According to PBEsol+D3(BJ), In2SeS (Cm, monoclinic) (Cm ordered phase, 39% dissimilar pairs) (remark: doubtful: it includes the strain energy of another functional's geometry) has a formation energy of -0.5 eV atom⁻¹.
According to RPBE, Ba2PbSnO6 (Fm-3m, cubic) has a formation energy of -1.7 eV atom⁻¹.
According to TPSS, Y3Sc4N7 (R-3m) (R-3m order with 29% unlike pairs) (remark: doubtful: it includes the strain energy of another functional's geometry) has a formation energy of -1.9 eV atom⁻¹.
At the PBEsol level, Sc4In3YN8 (Pm, monoclinic) shows a formation energy of -1.2 eV atom⁻¹.
At the PBEsol+D3 level, Ag2BiSbS4 (C2/m, monoclinic) (remark: doubtful: it includes the strain energy of another functional's geometry) shows a formation energy of -0.4 eV atom⁻¹.
According to PBEsol, PdCuCoSn (P3m1, trigonal) has a formation energy of 0.2 eV atom⁻¹.
According to PBEsol, Ga2PN (Ima2, orthorhombic) (ordered, space group C2) has a formation energy of -0.3 eV atom⁻¹.
At the rev-vdW-DF2 level, Zn2GeSe3 (P3m1) shows a formation energy of -0.4 eV atom⁻¹.
According to PBEsol, Sr2HfTiO6 (C2/m, monoclinic) has a formation energy of -3.4 eV atom⁻¹.
At the r²SCAN+rVV10 level, Pt4Se7Te (Cm, monoclinic) (remark: doubtful: it includes the strain energy of another functional's geometry) shows a formation energy of -0.4 eV atom⁻¹.
At the TPSS level, Ga2AlNAs2 (I-4m2, tetragonal) shows a formation energy of -0.2 eV atom⁻¹.
According to PBE, silicon carbide (C2/c, monoclinic) has a formation energy of 0.4 eV atom⁻¹. In the lab, SiC (phase not stated) shows a formation enthalpy of -67 kJ/mol (298 K).